Computed values

We ran r2SCAN on MgRhAuZn [F-43m] and found that its formation energy is -0.46 eV per atom.
We ran r2SCAN on EuGdAl3O7 [P21] and found that its formation energy is -3.40 eV per atom.
We ran r2SCAN on Cu7Ag [C2/m] and found that its formation energy is 0.06 eV per atom.
When Ca2Ga [Pnma] is calculated with r2SCAN, the formation energy is -0.39 eV per atom.